Simulation summary

Compound; Symmetry; System; Functional; V/N [A^3/atom]
AgW; Pm-3m; -; EAM (force field); 16
intermetallic PtNi₃Al₄; P4/mmm; under uniaxial strain of -3% in the [110] direction; GGA-PBEsol; 12